Simulation summary

Compound	Space group	Functional	Remark	Energy of formation [eV/atom]
tetragonal BiGaO$_2$S	P4mm	RPA@r²SCAN	-	-1.4
orthorhombic TaNb$_5$	Cmmm	PET-OMat-S (machine-learned potential)	-	0.0
orthorhombic Zr$_4$SnGe	Imma	LDA	doubtful: it includes the strain energy of another functional's geometry	-0.6
LiMoOsIn	F-43m	PBEsol	-	0.0
tetragonal Pb$_3$CGe$_2$	I$\bar{4}$m2	HSE06	-	0.8
monoclinic La$_2$AgGa$_3$	Cm	PBEsol	-	-0.6
orthorhombic WMoPtNi	Pmmm	TM	-	-0.1
tetragonal Hf$_3$CO$_2$	I4/mmm	HSE06	doubtful: it includes the strain energy of another functional's geometry	-1.8